When Y5AsSe4 in Immm is calculated with a learned potential, quasi-harmonic to first order, on a structure that the potential relaxed and DFT didn't, the α_c (300 K, MLIP) is 11.2 10⁻⁶/K.